We ran HSE on Pb substituting for Si in hafnon (HfSiO4) (remark: this charge state isn't settled) and found that its nearest-neighbour distance dNN of Pb (neighbour: O), charge +4 is 1.95 Å, its Pb off-site displacement, q = +4 is 1.62 Å, its nearest-neighbour distance dNN of Pb (neighbour: O), charge +3 is 1.93 Å, its Pb off-site displacement, q = +3 is 1.34 Å, its nearest-neighbour distance dNN of Pb (neighbour: O), charge 0 is 1.92 Å and its Pb off-site displacement, q = 0 is 0.15 Å.